PbTi2O5 (Pmmn), at 4.5 GPa
functional: HSE
calculated lowest direct bandgap: 3.448 eV

zirconium germanate (ZrGeO<sub>4</sub>) (No. 65), -1.5% uniaxial strain along [100]
functional: DD-r2SCANH
calculated lowest direct bandgap: 3.849 eV

Mg2CuAlSe4 (I-42m)
functional: HSE
calculated lowest direct bandgap: 2.715 eV

Mg2Ge3S3Se2 (R-3m)
functional: SOGGA
calculated lowest direct bandgap: 0.495 eV

Br<sub>2</sub>CdClRb (No. 11)
functional: HSE
calculated lowest direct bandgap: 4.326 eV

SSeZn<sub>2</sub> (No. 160), -1% biaxial strain in the (0001) plane
functional: GGA-PBEsol
calculated lowest direct bandgap: 1.429 eV

Ca<sub>3</sub>O<sub>9</sub>Sc<sub>4</sub> (No. 148)
functional: evGW@r2SCAN
calculated lowest direct bandgap: 6.501 eV

K2YO6I (Fm-3m), +3% biaxial strain in the (001) plane
functional: HSE
calculated lowest direct bandgap: 4.023 eV
E(ε) − E(0): 20.63 meV per atom
avg. in-plane stress (+ = tension): 7.293 GPa